When gaseous AlH(vinyl) (name: hydrido(vinyl)aluminium) is calculated with ωB97M-V//ωB97X-D3(BJ), the ΔE for cation relaxation from the neutral equilibrium structure is -0.84 eV and the energy of the optimised anion relative to the vertically formed anion is -0.38 eV.
When gaseous [CuBr]2 (name: copper monobromide dimer) is calculated with ωB97M-V//ωB97X-D3(BJ), the ΔE for cation relaxation from the neutral equilibrium structure is -0.27 eV and the anion energy change on relaxation from the neutral geometry (with rearrangement) is -0.93 eV.
When gaseous ZnEt(OSiH3) (name: ethyl(siloxo)zinc) is calculated with ωB97M-V//ωB97X-D3(BJ), the ΔE for cation relaxation from the neutral equilibrium structure is -0.62 eV.
When gaseous Zn(OH) (name: hydroxozinc) is calculated with ωB97M-V//ωB97X-D3(BJ), the ΔE for cation relaxation from the neutral equilibrium structure is -0.08 eV and the energy of the optimised anion relative to the vertically formed anion is -0.09 eV.